DFT results

HSE06 on r²SCAN geometries run on low-density a-InGaZnO4 model with ρ = 4.75 g·cm⁻³, O atom (bonded to 1 In and 2 Ga; 3.51 Å from the defect) at interstitial H (charge -1; as H on metal; nearest metals Zn at 1.7 Å, In at 2.1 Å, Zn at 2.9 Å, In at 2.9 Å and Ga at 3.3 Å) (remark: such values missed their lab check; a learned potential made the glass; usually not the lowest form at this charge) finished: quadrupole coupling C_Q of ¹⁷O = 5.83 MHz